Calculated properties

Crystal  Symmetry  Case  Method  Remark  Result
cubic boron nitride  -  Mg substituting for B (Mg$_{\mathrm{B}}$), charge +1, spin 1, about C3v symmetry, nucleus: B with 4 N at 1.51 to 1.58 Å, 1.51 Å from the atom with the most spin, mean of 3 alike  DD-PBE0 on HSE06 geometries  probably depends on the cell's size  isotropic ¹¹B hyperfine coupling a -6.66 MHz; axial ¹¹B hyperfine coupling b (A∥ = a + 2b) 0.51 MHz; quadrupole coupling eQVzz/h of ¹¹B -0.29 MHz; net spin on the atom (in its Voronoi cell) -0.004 electrons
cubic gallium arsenide  -  defect pair of a Ga antisite on the As site and the As vacancy (Ga$_{\mathrm{As}}$–V$_{\mathrm{As}}$), overall spin moment 0 μB when the defect charge is +1, 1 μB when it is 0, metastable arrangement when it is 0  DD-r2SCAN  such barriers missed their lab check, and real ones can be far lower  classical capture barrier from the configuration-coordinate curves (hole capture at charge 0) 0.09 eV
amorphous oxide of In and Ga in the atomic ratio 3:1  -  O atom (bonded to 3 In; to 4 In without the defect; 2.37 Å from the defect) (the lower in coupling of 2 such) at interstitial H (charge -1; as a hydroxyl; nearest metals In at 2.4 Å, In at 2.6 Å, In at 2.8 Å, In at 2.8 Å and In at 3.5 Å)  HSE06 on r2SCAN geometries  such values missed their lab check; a learned potential made the glass; it may ionize in a larger cell; metals trap two of the electrons, and in HSE06 such forms are almost never as stable as charge +1; includes a lasting rearrangement of the glass  quadrupole coupling C_Q of ¹⁷O 4.36 MHz
aqueous Ge-Si scission with HF$_{2}$⁻ as the etching species (GeH$_{2}$(SiH$_{3}$)-SiH$_{3}$ cluster for SiGe)  -  2 additional explicit water molecules, 1 M etchant, direct pathway without adduct formation  ωB97M-V/C-PCM//B3LYP-D4  this method missed its lab check  Gibbs energy of the reactant complex relative to the separated reactants (25 °C) 32.5 kJ/mol; Gibbs energy of the transition state relative to the separated reactants (Ge-F forms, Ge-Si breaks and H transfer, 25 °C) 161.3 kJ/mol; Gibbs energy of the product complex relative to the separated reactants (25 °C) 18.6 kJ/mol
La,Sc-codoped polar orthorhombic (Pca2_1) ZrO$_{2}$ with La on 3.12% and Sc on 3.12% of the cation sites and compensating vacancies on 1.56% of the O sites  -  at zero stress, single quasirandom Zr$_{30}$LaScO$_{63}$ supercell without domain walls, tensor axes: 1 long axis, 3 along P (P = 0 in fluorite)  GGA-PBEsol  not checked against measurements  elastic constant C44 78 GPa; elastic constant C55 76 GPa; elastic constant C66 107 GPa
rhombohedral barium titanate  -  Ru substituting for Ti (Ru$_{\mathrm{Ti}}$)  DD-RSH-CAM  less sure for a partly filled d or f shell  transition level above valence band (+1/0) 2.48 eV; transition level below conduction band (+1/0) 2.71 eV; transition level above valence band (0/-1) 2.92 eV; transition level below conduction band (0/-1) 2.27 eV; transition level above valence band (-1/-2) 3.36 eV; transition level below conduction band (-1/-2) 1.83 eV
the transition state of the gas-phase protolysis Al(C2H5)2(NH2) + NH3 → Al(C2H5)(NH2)2 + C2H6  -  singlet path  ωB97X-D3(BJ)  -  magnitude of the imaginary frequency 1505 cm-1; Al-H distance (additional bond between the two reactants) 1.80 Å; Al-H Mayer bond order (additional bond between the two reactants) 0.17; total Hirshfeld charge on the first reactant's atoms -0.04 e
single Sn interstitial in silicon-rich amorphous SiN:H with 13% H content  -  averaged over the lowest-energy site in each cell  r²SCAN  not checked against measurements; the glass is a bond-switching model; charge or spin leaves the guest in some cells; a charge between them is left out, as it didn't stay on the guest; inside a band  transition level above valence band (+4/+2) -0.71 eV
amorphous oxide with a metal composition of In:Ga:Zn = 3:2:1  -  O atom (bonded to 1 In and 2 Ga; to 2 In and 2 Ga without the defect; 3.31 Å from the defect) at an O vacancy holding two H (charge +2; as one H on metal and a hydroxyl; the missing O was bonded to 2 In, 1 Ga and 1 Zn; nearest metals Zn at 1.8 Å, Ga at 1.9 Å, In at 2.8 Å, In at 2.8 Å and In at 3.2 Å)  HSE06 on r2SCAN geometries  such values missed their lab check; a learned potential made the glass  quadrupole coupling C_Q of ¹⁷O 4.06 MHz
the aqueous cleavage of the Si-O bond of Si(OH)2-O in the ring Si(OH)2O(SiH2O)4 (a cluster model of SiO2) by H3PO4 with H3O⁺  -  3 further explicit waters, etchant at 1 mol/L, its parts already together, an alternative to the lowest path found, associative path  LC-ωPBE-D3(BJ)/SMD//B3LYP-D4  this method missed its lab check; the vibrations don't confirm a saddle  Gibbs energy barrier at 25 °C (largest rise from the reactants or any minimum reached first) 67.9 kJ/mol
AlN(10-10) slab with each top Al terminated by a single NH$_{2}$ and each top N by a single H  -  F atom (bonded to Al of the surface; accepting an H bond from N) of reacted WF6 (split into F5H2NW (with NH2 from the slab, on N) and F (on Al)), surface coverage 1.08 nm⁻²  PBEsol ΔSCF on r2SCAN+rVV10 geometries  its lab check passed, but had no case like this; other products may be lower  core-level F 1s binding energy (from the vacuum level of the adsorbate-free surface, calibrated to one measured line) 688.96 eV
alpha-alumina  -  defect pair of C substituting for O and Si substituting for Al (C$_{\mathrm{O}}$–Si$_{\mathrm{Al}}$), charge 0, C1 symmetry, atom: the defect's C, with 1 Si and 3 Al as neighbours  r²SCAN  -  on-site force constant (stiffest axis, with all other atoms held) 37.3 eV/Å²; on-site force constant (middle axis, with all other atoms held) 25.7 eV/Å²; on-site force constant (softest axis, with all other atoms held) 13.5 eV/Å²
reaction Ru(dmpd)2* → Ru(dmpd)* + dmpd* on Ru(0001)  -  dmpd: 2,4-dimethylpentadienyl  harmonic transition-state theory on r2SCAN+rVV10//rev-vdW-DF2  the same calculation in rev-vdW-DF2 missed its lab check on barriers; the path may rise further; only an estimate, as no saddle converged  log10 of the forward rate constant in s⁻¹ (200 °C) 9.7; log10 of the forward rate constant in s⁻¹ (300 °C) 10.1; log10 of the forward rate constant in s⁻¹ (400 °C) 10.4; log10 of the backward rate constant in s⁻¹ (300 °C, per site at unit coverages) -19.8
otherwise clean InP(001) with the (2×4) mixed-dimer reconstruction  -  reaction H2(g) + Cl* → H* + HCl(g) (exchange with a surface group; the molecule's H atom bonds to the surface group's Cl atom, and the rest of the molecule stays on the surface) at a surface In atom, co-adsorbed H on an adjacent P, slab supercell with 2.77 nm² surface area per side  transition-state theory on RPBE//r2SCAN+rVV10  not checked against measurements  log10 of the rate of crossing the barrier in s⁻¹ (from the gas at 1 Torr, per free site, 400 °C) -7.1; log10 of the rate of crossing the barrier in s⁻¹ (from the gas at 1 Torr, per free site, 550 °C) -5.1; log10 of the rate of crossing the barrier in s⁻¹ (from the gas at 1 Torr, per free site, 700 °C) -3.6
diamond-cubic Ge  Fd-3m  Ga on Ge's site next to S on Ge's site, at the measured lattice, charge 0, spin 1/2, about C3v symmetry, nucleus: Ge with 4 Ge at 2.45 Å, 6.11 Å from the atom with the most spin, mean of 6 alike  PBEsol on HSE06 geometries  the cell is far too small for this state; sensitive to the k-mesh; the isotropic part lacks core polarization  isotropic ⁷³Ge hyperfine coupling a -16.6 MHz; axial ⁷³Ge hyperfine coupling b (A∥ = a + 2b) -0.33 MHz
gas-phase ligand-exchange reaction SiH$_{3}$OCH$_{3}$ + AlH$_{3}$ → SiH$_{4}$ + AlH$_{2}$(CH$_{3}$O)  -  -  transition-state theory with Eckart tunneling on CCSD(T)//ωB97X-D3(BJ)  not checked against measurements; overstated, as the saddle lies below the reactants  log10 of the rate constant in cm³ molecule⁻¹ s⁻¹ (100 °C, high-pressure limit) -9.3; log10 of the rate constant in cm³ molecule⁻¹ s⁻¹ (200 °C, high-pressure limit) -9.6; log10 of the rate constant in cm³ molecule⁻¹ s⁻¹ (300 °C, high-pressure limit) -10.1; log10 of the rate constant in cm³ molecule⁻¹ s⁻¹ (400 °C, high-pressure limit) -10.5
SiH3CH3 adsorbed on Si-terminated NbSi2(10-12) precovered with 13.7 Si per nm²  -  1.53 nm² cell  optB88-vdW//rev-vdW-DF2  the same calculation in rev-vdW-DF2 missed its lab check on clean surfaces; the layer has a lower arrangement that the search missed; it binds differently on the clean surface  change in adsorption energy from the clean surface (positive if weaker) 0.25 eV
a Ge dangling bond (backed by three Si) near the interface of SiO2 on relaxed Si0.75Ge0.25(001)  -  0.5 Å into the Si0.75Ge0.25 from interface 2, total charge +1, reaction: Ge-H + H in a bond of the channel → bare Ge + H2  r²SCAN  one path at one site in one model; may include a change elsewhere in the stack; the same calculation in HSE06 missed its lab check  reverse barrier 0.55 eV
Ta$_{2}$O$_{5}$ (amorphous, 4.7 surface OH per nm²)  -  C atom (bonded to 3 H and O) of intact adsorbed MeOH, surface coverage 0.79 nm⁻²  PBEsol ΔSCF on r2SCAN+rVV10 geometries  not checked against measurements; one small patch, and a learned potential made the glass; the surface is metastable, as it has a lower form  core-level C 1s binding-energy shift (relative to C bonded to 3 H and O in gaseous MeOH) -0.98 eV
α-quartz silica  -  defect pair of Al substituting for Si and interstitial Li (Al$_{\mathrm{Si}}$–Li$_{\mathrm{i}}$), charge +1, spin 1/2, about C1 symmetry, nucleus: Si with 4 O at 1.60 to 1.64 Å, 3.85 Å from the atom with the most spin  r2SCAN on HSE06 geometries  HSE06, which gave the structure, may spread the hole too far; the isotropic part lacks core polarization  isotropic ²⁹Si hyperfine coupling a 6.92 MHz; axial ²⁹Si hyperfine coupling b (A∥ = a + 2b) -0.43 MHz
amorphous oxide of In and Ga in the atomic ratio 1:1  -  O atom (bonded to 3 In and 1 Ga; to 2 In and 1 Ga without the defect; 3.14 Å from the defect) at an O vacancy holding two H (charge 0; as two H on metals; the missing O was bonded to 2 In and 2 Ga; nearest metals Ga at 2.2 Å, Ga at 2.2 Å, In at 2.3 Å, In at 2.8 Å and In at 3.4 Å)  r²SCAN  not checked against measurements; a learned potential made the glass; with the core hole its sign may differ  initial-state O 1s binding-energy shift (relative to its element's mean in the defect-free film) 0.06 eV; initial-state O 1s binding-energy shift (relative to the same atom without the defect) 0.28 eV
formation of Hf(N(CH$_{3}$)$_{2}$)3(SiCl$_{3}$) and HN(CH$_{3}$)$_{2}$ from Hf(N(CH$_{3}$)$_{2}$)4 and SiHCl$_{3}$ in the gas phase  -  -  transition-state theory with Eckart tunneling on r2SCAN-D4//ωB97X-D3(BJ)  not checked against measurements  log10 of the rate constant in cm³ molecule⁻¹ s⁻¹ (100 °C, high-pressure limit) -20.4; log10 of the rate constant in cm³ molecule⁻¹ s⁻¹ (200 °C, high-pressure limit) -19.3; log10 of the rate constant in cm³ molecule⁻¹ s⁻¹ (300 °C, high-pressure limit) -18.6; log10 of the rate constant in cm³ molecule⁻¹ s⁻¹ (400 °C, high-pressure limit) -18.0
single fluorine adatom supported on monolayer HfS$_{2}$ in the 1T phase  -  -  transition-state theory on rev-vdW-DF2 with r2SCAN+rVV10's prefactor  the same calculation in r2SCAN+rVV10 missed its lab check on barriers  rate per path of hopping in the easiest direction (25 °C) 0.16 s⁻¹; rate per path of hopping in the easiest direction (100 °C) 80 s⁻¹; rate per path of hopping in the easiest direction (250 °C) 98000 s⁻¹; rate per path of hopping in the easiest direction (400 °C) 5e+06 s⁻¹
cubic titanium carbide  Fm-3m  interstitial Ar diffusion, host C pushed off its site and replaced by Ar in the relaxed initial state  PBEsol + harmonic transition-state theory on rescaled r2SCAN geometries and vibrations  not checked against measurements; the lowest interstitial has a host atom off its site, which may take a high barrier to reach; the small cell strains the saddle, raising its energy; a lower path may have been missed; most of the impurity would be trapped at vacancies, so a measured diffusivity would be lower  log10 of the diffusivity in m²/s (100 °C) -75.2; log10 of the diffusivity in m²/s (400 °C) -44.5; log10 of the diffusivity in m²/s (800 °C) -30.3; activation energy of diffusion (Arrhenius slope at 400 °C) 5.09 eV; log10 of the diffusion prefactor D0 in m²/s (400 °C) -6.4